First-principles data

Our DFT code (r2SCAN) predicts that WS2, doped with 10^18.5 cm⁻³ Nb, grown at 1100 °C with anion share 0.7 has a log₁₀ of the hole density in cm⁻³ of 17.94, an acceptor ionisation energy of 0.110 eV and a chemical-potential supersaturation of -1.26 eV.

VASP (PBEsol) gives Si, doped with 10^20.41 cm⁻³ B, grown at 1200 °C a log₁₀ of the hole density in cm⁻³ of 20.41, an acceptor ionisation energy of 0.0263 eV and a chemical-potential supersaturation of 0.0808 eV.

VASP (PBEsol with hybrid band edges) gives MgTe with a ZnTe content of 48% and lithium doping of 10^18 cm⁻³, for a growth temperature of 500 °C and an anion share of 1 a log₁₀ of the hole density in cm⁻³ of 14.56, a log₁₀(compensating charge density/cm⁻³) of 17.64 and a chemical-potential supersaturation of -0.218 eV.

VASP (PBEsol) gives CuGaSe₂ containing 10^18.7 Zn atoms/cm³, grown at 800 °C, anion richness 1 (0 = anion-poor, 1 = anion-rich) and copper share 1 a log₁₀ of the hole density in cm⁻³ of 20.99, an acceptor ionisation energy of 0.0408 eV, a log₁₀(compensating charge density/cm⁻³) of 19.53 and a chemical-potential supersaturation of -0.667 eV.